beta-trisilicon tetranitride, Ta substitutional on Si by r²SCAN (remark: this charge state isn't settled) → closest tantalum–nitrogen distance, charge state +1 1.92 angstrom, Δr(Ta) from the lattice site, q = +1 0.13 angstrom, closest tantalum–nitrogen distance, charge state 0 1.95 angstrom, Δr(Ta) from the lattice site, q = 0 0.25 angstrom, closest tantalum–nitrogen distance, charge state -1 1.94 angstrom, Δr(Ta) from the lattice site, q = -1 0.36 angstrom
h-boron nitride, Ta substitutional on B by HSE06 → closest tantalum–nitrogen distance, charge state +2 1.86 angstrom, Δr(Ta) from the lattice site, q = +2 1.08 angstrom, closest tantalum–nitrogen distance, charge state +1 1.90 angstrom, Δr(Ta) from the lattice site, q = +1 1.15 angstrom, closest tantalum–nitrogen distance, charge state 0 1.95 angstrom, Δr(Ta) from the lattice site, q = 0 1.27 angstrom